DFT results

## NpRh3 (space group Pm-3m, no. 221)
r2SCAN results
permittivity at 633 nm (ε1): -8.9
permittivity at 633 nm (ε2): 26

## In3Sn2Bi (space group P21/m, no. 11)
r2SCAN results
reflectance (450 nm): 84 %
reflectance (550 nm): 81 %
reflectance (633 nm): 80 %
reflectance (650 nm): 80 %

## C2H8Mn2N2Se2 (space group Pbca, no. 61)
HSE06 results
computed least direct gap: 3.99 eV

## BaPt4Bi12 (space group Im-3)
r²SCAN+rVV10 results
electrons per atom (filled shells, Ba 5p): 6.0
band centre from the Fermi level (filled shells, Ba 5p): -14.52 eV
electrons per atom (filled shells, Pt 5d): 9.0
band centre from the Fermi level (filled shells, Pt 5d): -3.66 eV
electrons per atom (filled shells, Bi 6s): 1.9
band centre from the Fermi level (filled shells, Bi 6s): -11.14 eV

## Y2IrPdC (space group P4/mmm)
r2SCAN results
width of hyperbolic range: 0.00 eV
mean interband ε2 from 800 to 2500 nm: 20

## ScMgRhAu (space group F-43m)
r2SCAN results
states at the Fermi level: 0.58 per eV per atom

## HgCdSe2 (space group P-4m2, no. 115)
r²SCAN+rVV10 results
bulk modulus: 54 GPa

## CeUH2Br4 (space group P-6m2, no. 187)
r²SCAN+rVV10 results
energy above hull: 0.0 meV/atom
cohesive energy: 4.17 eV/atom
density: 5.98 g/cm³
formation energy with spin-orbit coupling: -1.538 eV/atom

## SrPd12 (space group I4/mmm)
r2SCAN results
states at the Fermi level: 1.47 per eV per atom

## Cu3AmS3 (space group P-31m, no. 162)
r2SCAN results
band centre from the Fermi level (filled shells, S 3p): -4.21 eV

## Ba2CaCu2CdO6 (space group P4/mmm, no. 123)
r2SCAN results
nearest neighbours (Cu–O): 1.93 Å
nearest neighbours (Cd–O): 1.96 Å
nearest neighbours (Ca–O): 2.48 Å
nearest neighbours (Ba–O): 2.72 Å

## PtTi3Te6 (space group R-3, no. 148)
r2SCAN results
nearest neighbours (Ti–Te): 2.77 Å
nearest neighbours (Pt–Te): 2.78 Å